First-principles data

formula, symmetry, system, method, remark, result
wurtzite aluminum nitride, -, Cl substituting for N, DFT (r2SCAN), "this charge state isn't settled; may be far off, from a poor partition", Bader charge of the Cl atom (defect charge +2) -0.99 e; Bader charge of the Cl atom (defect charge 0) -1.16 e; Bader charge of the Cl atom (defect charge -1) -1.19 e
cubic diamond (carbon), -, "substitutional Ir dopant, q = +1, defect density 1×10²⁰ cm⁻³, without phonon-carrier scattering", HSE06 (partly with r²SCAN force constants) + T-matrix and Boltzmann transport, "the same calculation in r2SCAN missed its lab check on dopants that give free carriers; from a small supercell, whose images affect the defect strongly", reduction of the lattice thermal conductivity at 300 K 80 %; added thermal resistivity at 300 K 1.6 m K/kW
wurtzite AlN alloyed with Gd at 16.7% of the cation sites, -, "(0001) layer, +1% biaxial strain, one quasi-random Al₄₀Gd₈N₄₈ structure, lowest polarization-inversion path found with no constraint on the path, 48 formula units", DFT (LDA), not checked against measurements, switching barrier 63.5 meV per formula unit
HfO2, Pca21, "Si on Hf's site, charge +1, spin 1/2, about C1 symmetry, nucleus: Hf with 7 O at 2.04 to 2.32 Å, 3.54 Å from the atom with the most spin", hybrid DFT (HSE06), the electron may be partly the host's own, net spin on the atom (in its Voronoi cell) -0.001 electrons; net d spin on the atom (in its PAW sphere) -0.001 electrons
oxygen adatom defect on an unsupported β-phase antimonene monolayer, -, -, hybrid DFT (HSE06), "such sites, shapes and spins missed their lab check", "net spin moment (charge 0) 0.0 μB; distance from the O atom to its nearest neighbour, Sb (charge 0) 1.98 Å; height of the O atom above the sheet's outer atomic plane (charge 0) 0.61 Å; Bader charge of the O atom (charge 0) -1.25 e"
NH₃ attack on a SiF₃-OSi(OH)₃ cluster representing SiO₂ with Si–O bond rupture in aqueous medium, -, "3 additional explicit H₂O, etchant at 1 mol L⁻¹, associative reaction path", ωB97M-V/SMD//B3LYP-D4, this method missed its lab check, electronic energy of the reactant complex relative to the separated reactants -59.9 kJ/mol; electronic energy of the first transition state relative to the separated reactants (Si-N forms) -43.1 kJ/mol; electronic energy of the first intermediate relative to the separated reactants (adduct) -97.4 kJ/mol; electronic energy of the second transition state relative to the separated reactants (Si-O forms) -77.4 kJ/mol; electronic energy of the second intermediate relative to the separated reactants (adduct) -106.8 kJ/mol; electronic energy of the third transition state relative to the separated reactants (2 H transfers) -75.9 kJ/mol
one Pd atom adsorbed on 4% biaxially tensile-strained free-standing pristine monolayer 1H-WSe₂, -, -, r²SCAN+rVV10, not checked against measurements, barrier to pass through the sheet from where it lands 2.21 eV
"InGaZnO₄ (amorphous, low density, 5.24 g/cm³)", -, "O atom (bonded to 1 In, 1 Ga and 1 Zn; 2.32 Å from the defect) at an O vacancy holding one H (charge -1; as H on metal; the missing O was bonded to 2 Ga and 1 Zn; nearest metals Ga at 1.4 Å, Ga at 1.4 Å, Zn at 1.9 Å, Ga at 3.8 Å and In at 3.8 Å)", LAK on r²SCAN geometries, "such values missed their lab check; a learned potential made the glass; metals trap two of the electrons, and in HSE06 such forms are almost never as stable as charge +1", quadrupole coupling C_Q of ¹⁷O -6.59 MHz
N dangling bond (backed by three Ga) near the interface of HfO₂ on GaN(0001), -, "1.2 Å deep in GaN, interface 2, N-face (0001̄) GaN/HfO₂", hybrid DFT (HSE06), one site in one model; shallow levels aren't counted, stable charge with the Fermi level at the VBM of GaN 0.00 e; stable charge with the Fermi level at the CBM of GaN -1 e
amorphous In-Ga-Zn oxide (In:Ga:Zn = 1:2:1), -, "O atom (bonded to 1 In, 1 Ga and 1 Zn; to 1 In, 2 Ga and 1 Zn without the defect; 2.27 Å from the defect) at an O vacancy (charge +2; the missing O was bonded to 1 Ga and 3 Zn; nearest metals Zn at 2.2 Å, Zn at 2.4 Å, Ga at 2.7 Å, Zn at 2.9 Å and In at 3.5 Å)", LAK on r²SCAN geometries, such values missed their lab check; a learned potential made the glass, quadrupole coupling C_Q of ¹⁷O 4.41 MHz
6-atom Ta cluster on α-cristobalite SiO₂(101) with 4.9 F per 100 Å², -, "lowest-energy structure found, unreacted with the surface", DFT (PBEsol), the same calculation in r2SCAN+rVV10 missed its lab check; rests on an intact structure that is metastable against reacting with the surface, binding energy per atom against isolated adatoms (positive if bound) 5.75 eV; energy to detach one atom as an isolated adatom 6.92 eV; energy per atom relative to the bulk metal 3.09 eV; binding energy per atom against free atoms (positive if bound) 5.85 eV; energy to split into adsorbed clusters of 4 and 2 atoms 7.15 eV; energy to split into adsorbed clusters of 3 and 3 atoms 7.31 eV
tantalum(V) nitride, No. 63, "Mg substituting for Ta, 8f Wyckoff site, 6 N neighbours at a mean 2.09 Å, elemental reservoirs", r²SCAN with HSE06 band edges, not checked against measurements, formation energy with Fermi level in mid gap 4.04 eV; most stable charge with Fermi level in mid gap -3 e
wet chemical oxidation of the Si-Si bond of Si(OH)₃-SiH₃ (Si cluster model) with aqueous Cl₂, -, "+3 explicit H2O, 1 M etchant, 1-step oxidation", LC-ωPBE-D3(BJ)/SMD//B3LYP-D4, this method missed its lab check; the change with temperature is unreliable, "log10 of the Eyring rate per bond in s⁻¹ (80 °C, 1 mol/L of etchant) -3.2"
bond-breaking step that turns adsorbed AlBrCl₂ into adsorbed AlCl₂ plus bromine adatom on Al/Sc-terminated Al₃Sc(111), -, -, harmonic transition-state theory on RPBE//rev-vdW-DF2, -, "log10 of the forward rate constant in s⁻¹ (200 °C) 11.3; log10 of the forward rate constant in s⁻¹ (300 °C) 11.6; log10 of the forward rate constant in s⁻¹ (400 °C) 11.7; log10 of the backward rate constant in s⁻¹ (300 °C, per site at unit coverages) 9.5; log10 of the reaction probability per collision from the gas (300 °C) 0.0"
polar orthorhombic (Pca21) ZrO2 with Sc on 18.8% of the cation sites and compensating vacancies on 4.69% of the O sites, -, "stress-free, one quasi-random Zr26Sc6O61 cell", hybrid DFT (HSE06), not checked against measurements; the polar phase is strongly distorted; a more distorted form of the stress-free polar phase is lower, calculated band gap (counting any defect levels) 5.01 eV
the gas-phase dissociative electron attachment e⁻ + Mo(PhEt)(CO)3 → Mo(PhEt)(CO)2⁻ + CO, -, PhEt: ethylbenzene, ωB97M-V//ωB97X-D3(BJ), not checked against measurements, thermochemical threshold energy at 0 K 1.06 eV
amorphous In-Ga-Zn oxide (In:Ga:Zn = 4:1:1), -, "In atom (bonded to 5 O at 2.06 to 2.29 Å), defect-free, quenched sample 2", r²SCAN with semicore states, "such values missed their lab check, which had only other elements; a learned potential made the glass; the sign means little, as η is near 1", quadrupole coupling C_Q of ¹¹⁵In -137 MHz
gaseous AlMe3(AsH3), -, name: (arsine)trimethylaluminium, binary-encounter-Bethe (BEB) theory on Hartree-Fock orbitals with an ωB97M-V threshold, not checked against measurements, total electron-impact ionization cross section at 70 eV 17.7 Å²; total electron-impact ionization cross section at 100 eV 16.7 Å²; total electron-impact ionization cross section at 200 eV 12.7 Å²; total electron-impact ionization cross section at 500 eV 7.16 Å²; total electron-impact ionization cross section at 1000 eV 4.27 Å²
isolated neutral Pd–Pd diatomic system, -, "unrestricted formalism, lowest electronic state obtained", scalar-relativistic r²SCAN, -, net number of unpaired spins (1 Å apart) 2; net number of unpaired spins (1.1 Å apart) 4; net number of unpaired spins (1.2 Å apart) 4; net number of unpaired spins (1.3 Å apart) 2; net number of unpaired spins (1.4 Å apart) 2; net number of unpaired spins (1.5 Å apart) 0.00
gas-phase dissociative ionization e⁻ + GeMe(NMe2) → GeMe + NMe2⁺ + 2 e⁻, -, -, B2GP-PLYP-D3(BJ)//ωB97X-D3(BJ), "not checked against measurements; a ground state's spin is unsure; the ion is taken intact, though it has a lower isomer", thermochemical threshold energy at 0 K 12.17 eV
reaction Ni(EtCp)* → Ni(cyclo[C(CHCH3)CHCHCHCH])* + H* on Ni/Si-terminated NiSi(111), -, -, optB88-vdW//rev-vdW-DF2, this method puts whole depositions too far uphill, reaction energy (each species adsorbed separately) -0.63 eV
CuAu-ordered GaAlAs2, P-4m2, "interstitial Au, an ordered alloy", r²SCAN with HSE06 band edges, a lower state may be missing, highest stable charge 1 e; lowest stable charge -1 e
an adlayer of Me-amd on Al-terminated θ-CuAl2(001), -, "1.46 nm² cell, Me-amd: N,N'-dimethylacetamidinate", r²SCAN+rVV10//rev-vdW-DF2, not checked against measurements; the surface itself rearranges, "mean formation energy per adsorbate (4.1 per nm², against CH4(g), NH3(g) and H2(g)) 3.71 eV"
electron-impact cracking of SiF₂(NH₂) gas to SiF₂⁺ + NH₂ + 2e⁻, -, -, B2GP-PLYP-D3(BJ)//ωB97X-D3(BJ), not checked against measurements, thermochemical threshold energy at 0 K 13.21 eV